{"formula": "delafossite CuAlO2", "sg": "R-3m", "xc": "r2SCAN+rVV10", "cohesion energy [eV per atom]": 5.72}
{"formula": "Fe2As", "sg": "P4/nmm, no. 129", "xc": "r2SCAN", "cohesion energy [eV per atom]": 4.10}
{"formula": "RbCu2VS4", "sg": "Ama2, no. 40", "xc": "r2SCAN", "cohesion energy [eV per atom]": 4.10}
{"formula": "rhombohedral Sb2Te3", "sg": "R-3m, no. 166", "xc": "r2SCAN", "cohesion energy [eV per atom]": 2.51, "experimental value": "cohesive energy 2.53 eV per atom (heats of formation)"}
{"formula": "Li2O", "sg": "Fm-3m, no. 225", "xc": "r2SCAN+rVV10", "cohesion energy [eV per atom]": 4.04, "experimental value": "cohesive energy 1168 kJ/mol (atomization energy of the solid, per formula unit)"}
{"formula": "rhombohedral GaF3", "case": "at the r²SCAN equilibrium geometry", "xc": "AFQMC", "cohesion energy [eV per atom]": 4.26, "experimental value": "cohesive energy 4.35 eV per atom (heats of formation)"}
{"formula": "defect chalcopyrite ZnGa2Se4", "xc": "r2SCAN+rVV10", "cohesion energy [eV per atom]": 3.41}
{"formula": "Mn5Si3-type Zr5Si3", "sg": "P63/mcm", "xc": "r2SCAN+rVV10", "cohesion energy [eV per atom]": 6.43}
{"formula": "Ba3ThSe7", "sg": "Imm2, no. 44", "xc": "r2SCAN", "cohesion energy [eV per atom]": 4.62}
{"formula": "CaB4O7", "sg": "P21/c, no. 14", "xc": "r2SCAN+rVV10", "cohesion energy [eV per atom]": 6.79}
{"formula": "chalcopyrite CuGaS2", "sg": "I-42d", "xc": "r2SCAN", "cohesion energy [eV per atom]": 3.86}
{"formula": "Gd3Ga5O12 garnet", "xc": "r2SCAN", "cohesion energy [eV per atom]": 5.79}
{"formula": "wolframite-type InTaO4", "xc": "r2SCAN", "cohesion energy [eV per atom]": 6.25}
{"formula": "CaZnOS", "sg": "P63mc, no. 186", "xc": "r2SCAN", "cohesion energy [eV per atom]": 4.43}
{"formula": "CsCl-type ZrRu", "xc": "r2SCAN", "cohesion energy [eV per atom]": 6.70}
{"formula": "B2 CoAl", "xc": "r2SCAN+rVV10", "cohesion energy [eV per atom]": 4.90}
{"formula": "C15 ScCo2", "xc": "r2SCAN", "cohesion energy [eV per atom]": 4.75}
{"formula": "KH3Se2O6", "sg": "Pbcn, no. 60", "xc": "r2SCAN+rVV10", "cohesion energy [eV per atom]": 3.67}
{"formula": "Hg3Se2Br2", "sg": "C2/m, no. 12", "xc": "r2SCAN", "cohesion energy [eV per atom]": 1.76}
{"formula": "Ga2Sn2S5", "sg": "Pna21, no. 33", "xc": "r2SCAN", "cohesion energy [eV per atom]": 3.68}
{"formula": "SbSeI", "sg": "Pnma, no. 62", "xc": "r2SCAN+rVV10", "cohesion energy [eV per atom]": 2.68}
{"formula": "monoclinic MgWO4", "xc": "r2SCAN", "cohesion energy [eV per atom]": 6.15}
{"formula": "bcc Mo", "xc": "r2SCAN", "cohesion energy [eV per atom]": 5.63, "experimental value": "cohesive energy 6.82 eV per atom (0 K)"}
{"formula": "Lu5Si3", "sg": "P63/mcm, no. 193", "xc": "r2SCAN", "cohesion energy [eV per atom]": 5.22}
{"formula": "NaBaP3O9", "sg": "P212121", "xc": "r2SCAN+rVV10", "cohesion energy [eV per atom]": 5.50}
{"formula": "NaMgF3", "sg": "Pnma, no. 62", "xc": "r2SCAN+rVV10", "cohesion energy [eV per atom]": 4.67}
{"formula": "Re2Al", "sg": "I4/mmm, no. 139", "xc": "r2SCAN", "cohesion energy [eV per atom]": 6.43}
{"formula": "YSi2", "sg": "P6/mmm", "xc": "r2SCAN", "cohesion energy [eV per atom]": 5.04}
{"formula": "rock-salt YS", "xc": "r2SCAN", "cohesion energy [eV per atom]": 5.79}
{"formula": "Cs2ZnGe3Te8", "sg": "P212121", "xc": "r2SCAN", "cohesion energy [eV per atom]": 2.84}
{"formula": "NiSO4", "sg": "Cmcm, no. 63", "xc": "r2SCAN+rVV10", "cohesion energy [eV per atom]": 4.69}
{"formula": "MnP-type NiSi", "sg": "Pnma, no. 62", "xc": "r2SCAN", "cohesion energy [eV per atom]": 5.14}